Computed values

Calculations on a Ga atom (bonded to 4 O; 3.92 Å from the defect) at interstitial H (charge -1; as H on metal; nearest metals Ga at 1.5 Å, Ga at 2.6 Å, Ga at 2.6 Å, Ga at 2.7 Å and Ga at 3.4 Å) in amorphous Ga2O3 with HSE06 on r2SCAN geometries (remark: such values missed their lab check; a learned potential made the glass; usually not the lowest form at this charge) yield a quadrupole coupling C_Q of ⁷¹Ga of -13.8 MHz.
With HSE06 on r2SCAN geometries, we obtain for an O atom (bonded to 3 In and 1 Zn; 3.16 Å from the defect) at an O vacancy holding two H (charge 0; as two H on metals; the missing O was bonded to 2 In and 2 Zn; nearest metals In at 2.1 Å, Zn at 2.2 Å, Zn at 2.4 Å, In at 2.8 Å and Zn at 3.0 Å) in a-In-Zn-O (cation ratio In:Zn = 1:2) (remark: such values missed their lab check; a learned potential made the glass; includes a lasting rearrangement of the glass; the sign means little, as η is near 1) a quadrupole coupling C_Q of ¹⁷O of 2.27 MHz.
Calculations on the reaction Hf(NMe2)4 → Hf(NMe2)3* + NMe2* (dissociative adsorption) on bare rutile SnO2(110) (slab model with a 1.29 nm² lateral cell) with rev-vdW-DF2//r2SCAN+rVV10 (remark: not checked against measurements; an electron probably moves on adsorption; charge probably enters the slab's conduction band, so it's sensitive to the k-mesh and method; sensitive to the slab's thickness; the surface has already gained unpaired spins) yield an adsorption energy before reaction (negative if bound) of -4.11 eV.
Calculations on a free-standing 1.49 nm thick (110) film of AuAl2 [Fm-3m] (7 atomic layers) with r²SCAN (remark: this method missed its lab check on elements' work functions) yield a work function of 4.67 eV.
With r2SCAN+rVV10, we obtain for the reaction O-H* + SiMe3(NHSiMe3) → O-SiMe3* + SiMe3(NH2) (first ligand exchange) on monoclinic HfO2(-111) with hydroxyl coverages of 2.3 OH/nm² (terminal) and 2.3 OH/nm² (bridging) (slab model with a 1.31 nm² lateral cell) (remark: not checked against measurements; a more strongly bound state lies off this path) an adsorption energy before reaction (negative if bound) of -1.16 eV.
Calculations on the reaction SiCH2CHCH2* → CH2CHCH2* + Si* on Co/Si-terminated CoSi2(110) with rev-vdW-DF2 yield a C-Si distance in the transition state (breaking bond) of 2.07 Å, a magnitude of the transition state's imaginary frequency (rigid slab) of 152 cm-1, a net Bader charge on the adsorbate in the transition state of -0.52 e and a zero-point correction to the forward barrier of -0.06 eV.
Calculations on the reaction C2H5* + H* → C2H6(g) (recombinative desorption) at two bonded surface atoms (Ga-C2H5 and P-H) on otherwise clean GaP(110) (1.25 nm² cell) with RPBE//r2SCAN+rVV10 (remark: r2SCAN+rVV10 missed its lab check on barriers; a higher saddle may lie on the way) yield an activation barrier of 1.72 eV and a reverse barrier (from the adsorbed products) of 2.00 eV.
Calculations on a vacant Si site near the boundary between Si3N4 and a Si(111) substrate (in Si, d = 3.7 Å from interface 1, site CN = 4 (Si), EF − EV(Si) = 0, referenced to Si) with HSE06 (remark: one site in one model; not checked against measurements) yield a formation energy (charge +2) of 2.37 eV.
With r²SCAN, we obtain for a Si dangling bond back-bonded to two C and one O near the SiO2/3C-SiC(001) interface (0.7 Å into the 3C-SiC from interface 1, total charge 0, reaction: Si• + H2 → Si-H + H) (remark: one path at one site in one model; the end is hardly a minimum; the same calculation in HSE06 missed its lab check) an energy of the final state relative to the neutral dangling bond alone and H2 in the gas of 0.92 eV.
Calculations on an O atom (of a hydroxyl; neighbours Zn at 2.07 Å (which has 4 O), In at 2.22 Å (6 O), In at 2.35 Å (6 O); H at 1.016 Å; 1.02 Å from the defect) at interstitial H (charge -1; as a hydroxyl; nearest metals Zn at 2.2 Å, Zn at 2.4 Å, In at 2.5 Å, Zn at 2.7 Å and In at 2.7 Å) in a-In–Ga–Zn–O with cation ratio In:Ga:Zn = 5:1:6 with HSE06 on r2SCAN geometries (remark: such values missed their lab check; a learned potential made the glass; it may ionize in a larger cell; metals trap two of the electrons, and in HSE06 such forms are almost never as stable as charge +1) yield a quadrupole coupling C_Q of ¹⁷O of 3.53 MHz and a field-gradient asymmetry η of 0.66.
With HSE06, we obtain for selenium on the oxygen site in bixbyite In2O3 [#206] (spin state with total moment 0 μB for defect charge +6 and 1 μB for defect charge +5) (remark: it has rearranged away from the named sites; one charge is never the lowest (negative U); an unsure charge correction; such values missed their lab check) a relaxation energy (charge +6, from the geometry of charge +5) of 2.47 eV.
Calculations on silicon on the zirconium site neighboring a native oxygen interstitial in monoclinic ZrO2 (charge -1, spin 1/2, about C1 symmetry, nucleus: Zr with 7 O at 2.08 to 2.21 Å, 3.28 Å from the atom with the most spin) with HSE06 (remark: this charge is never the stable one) yield a quadrupole coupling eQVzz/h of ⁹¹Zr of 32.8 MHz, a field-gradient asymmetry η of 0.68, a net spin on the atom (in its Voronoi cell) of -0.001 electrons, a net s spin on the atom (in its PAW sphere) of -0.001 electrons and a net d spin on the atom (in its PAW sphere) of -0.002 electrons.